Calculated properties

DFT-HSE06 predicts that Ga3 La1 O7 Sr1 (Cmm2, No. 35) has a calculated Eg of 5.02 eV.
DFT-r2SCAN predicts that Co4 Pd3 (R3̄m, No. 166) has a shear modulus of 81 GPa and a Young's modulus of 214 GPa.